Crystal & Symmetry & Case & Method & Remark & Theoretical widest gap near the Fermi level [eV] & Theoretical gap between filled and empty levels [eV] \\
\hline
Ba2SrTi3O9 & #99 & neutral vacant Ti site (site 1 of 3), 30-atom host supercell & LDA & doubtful: the moment doesn't fit the electron count, so bands are partly filled on this k-mesh & 1.578 & 0.000 \\